When non-resonant production of the Te⁺/Br⁻ ion pair by electron impact on gaseous TeBr is calculated with ωB97M-V//ωB97X-D3(BJ) (remark: not checked against measurements), the 0 K thermochemical threshold energy is 7.91 eV. We ran PBE0-D3(BJ)//ωB97X-D3(BJ) on the gas-phase EI fragmentation Mo(O)H + e⁻ → [MoO]⁺ + H + 2e⁻ (remark: not checked against measurements; a ground state's spin is unsure) and found that its 0 K thermochemical threshold energy is 10.47 eV.